Crystal	Space group	System	Functional	Result
BeHgZn2S4	R3m	+1.5% [1-100] uniaxial strain	PBEsol	V/N 19.4 A^3/atom
Ti2SSe3	P-3m1	-	r2SCAN+rVV10	lattice constant a 7.001 angstrom; unit cell dimension c 6.046 angstrom; ρ_calc 4.719 g/cm3; ⟨dNN⟩ 2.496 angstrom